Within r2SCAN, NaRaI3 [No. 62] is found to have a formation enthalpy of -1.82 eV per atom. LiAsP2O7 [No. 1] (no spin) was studied in r2SCAN, where its formation enthalpy equals -2.06 eV per atom. Within r2SCAN, actinium oxybromide (AcOBr) [No. 129] is found to have a formation enthalpy of -3.31 eV per atom. In the lab, AgZn (phase not stated) shows a formation enthalpy of -14.2 kJ/mol (298 K). Within r2SCAN, AgZn [No. 123] is found to have a formation enthalpy of -0.03 eV per atom. Within r2SCAN+rVV10, KAuBr2 [I4/mcm] is found to have a formation enthalpy of -1.02 eV per atom. Within r2SCAN, NbIr [P4/mmm] is found to have a formation enthalpy of -0.59 eV per atom. CaZr2I4Cl2 [No. 164] was studied in r2SCAN+rVV10, where its formation enthalpy equals -1.59 eV per atom. Within r2SCAN, ordered Na0.5Li0.5Pd [No. 44] is found to have a formation enthalpy of -0.22 eV per atom.